{"compound": "NiMnSc2O6", "space_group": "P21/c", "method": "r2SCAN+U+rVV10", "remark": "the magnetic order is undecided", "magnetic moment [μB per atom]": 0.50}
{"compound": "12R-Cs2F6FeNa", "method": "DFT-r2SCAN", "remark": "the magnetic order is undecided", "magnetic moment [μB per atom]": 0.00}
{"compound": "tetragonal EuO4S", "space_group": "I41/amd", "method": "DFT-r2SCAN", "magnetic moment [μB per atom]": 1.17}
{"compound": "tetragonal O2Rb", "space_group": "I4/mmm", "method": "DFT-PBE", "magnetic moment [μB per atom]": 0.33}
{"compound": "Pd2Ga", "space_group": "P-62m", "method": "DFT-PBE", "magnetic moment [μB per atom]": 0.00}
{"compound": "orthorhombic EuGa2Ir", "space_group": "Cmcm", "method": "DFT-PBE", "magnetic moment [μB per atom]": 1.71}
{"compound": "tetragonal Ac2ClFTe2", "space_group": "P4/nmm", "method": "r2SCAN+rVV10", "magnetic moment [μB per atom]": 0.00}
{"compound": "orthorhombic Ag2Ca9Zn7", "space_group": "Pmmm", "method": "DFT-r2SCAN", "magnetic moment [μB per atom]": 0.00}
{"compound": "orthorhombic Ag3RbSe5Sm2", "space_group": "Cmcm", "method": "r2SCAN+rVV10", "remark": "4f moments left out", "magnetic moment [μB per atom]": 0.00}
{"compound": "CaPt2Si", "space_group": "R-3m", "method": "DFT-r2SCAN", "magnetic moment [μB per atom]": 0.00}
{"compound": "CaRuSiH", "space_group": "P4/nmm", "method": "DFT-r2SCAN", "magnetic moment [μB per atom]": 0.00}
{"compound": "Ca2MnO3", "space_group": "C2/c", "method": "r2SCAN+U", "magnetic moment [μB per atom]": 0.00}